Computed values

- Ti₀.₈Ga₀.₂O₁.₉/4H-SiC: r2SCAN with hybrid band edges (remark: a learned potential made the glass) valence-edge offset (barrier for holes) 1.94 eV
- monolayer PbI2 on Ru(10-10): r2SCAN+rVV10 with HSE06 band edges (remark: the sheet didn't stay whole; this method failed a lab check: a barrier's change between two contacts, against spectra) hole barrier height 1.65 eV
- BeY in contact with SiO₂: r2SCAN with HSE06 band edges (remark: a learned potential made the glass; doubtful) hole barrier height 5.97 eV
- Ga3Ni on amorphous HfO2: r2SCAN with HSE06 band edges (remark: a learned potential made the glass; doubtful) hole barrier height 3.98 eV